{"formula": "CsLuS₂", "sg": "P6₃/mmc", "xc": "HSE06", "computed smallest direct gap [eV]": 3.872}
{"formula": "fluorite-type CoSi₂", "sg": "Fm3̄m", "case": "+1% biaxial strain in the (111) plane", "xc": "r²SCAN+rVV10", "bulk resistivity × MFP, basal plane [10⁻¹⁶ Ω m²]": 9.402, "ρ0λ along c [10⁻¹⁶ Ω m²]": 9.318, "E_strain [meV per atom]": 2.957, "average of the two in-plane principal stresses (tension taken as positive) [GPa]": 3.745}
{"formula": "K₃YLu₂Te₆", "sg": "C2/m", "xc": "r2SCAN", "computed VBM–CBM gap [eV]": 1.69}
{"formula": "In₄Al₂PSb₅", "sg": "P3m1", "case": "-1.5% biaxial strain in the (0001) plane", "xc": "r²SCAN+SOC", "E_strain [meV per atom]": 4.806, "average of the two in-plane principal stresses (tension taken as positive) [GPa]": -1.659}
{"formula": "V₂Os", "sg": "P3̄m1", "xc": "PBEsol", "softest optical mode frequency at q = 0 (negative if unstable) [cm^-1]": 163.1}
{"formula": "Sr2RuN2", "sg": "I4/mmm", "xc": "HSE06", "remark": "doubtful: it includes the strain energy of another functional's geometry", "E_form [eV per atom]": -0.55}
{"formula": "Mg₂CdZnSe₄", "sg": "P4̄m2", "xc": "PET-OMat-S+D3(BJ) (machine-learned potential)", "bulk modulus B [GPa]": 52}
{"formula": "InGa₃P₃As", "sg": "R3m", "case": "-1% biaxial strain in the (0001) plane", "xc": "GFN1-xTB (tight binding)", "E_strain [meV per atom]": 1.989, "average of the two in-plane principal stresses (tension taken as positive) [GPa]": -1.384}
{"formula": "Y₂IrIn", "sg": "P4/mmm", "xc": "PET-OMAD-S (machine-learned potential)", "E_form [eV per atom]": -0.69}
{"formula": "TlTaF₆", "sg": "R3̄m", "xc": "PBEsol", "atomic volume [A^3/atom]": 17.1}
{"formula": "MgCd₂Zn₃Se₆", "sg": "Cm", "xc": "DD-RSH-CAM", "computed smallest direct gap [eV]": 2.363}
{"formula": "Mg₃Zr₂TiN₆", "sg": "C2/m", "xc": "HSEsol+SOC", "computed smallest direct gap [eV]": 2.394}
{"formula": "AuAlS₂", "sg": "C2/c", "case": "-1.5% biaxial strain in the (001) plane", "xc": "r2SCAN", "maximum distance from Al to its first-shell neighbors [Å]": 2.460, "lattice strain perpendicular to the (001) planes [%]": 1.647}
{"formula": "SnC", "sg": "P4₂/mnm", "xc": "r²SCAN+D3(BJ)", "computed VBM–CBM gap [eV]": 1.30}
{"formula": "BaMoSbO₆", "sg": "P312", "xc": "HSE06", "softest optical mode frequency at q = 0 (negative if unstable) [cm^-1]": 78.99}
{"formula": "SnSi2", "sg": "Imma", "xc": "r2SCAN", "density of states N(E) averaged over approximately EF ± 0.2 eV [states/eV per atom]": 0.076}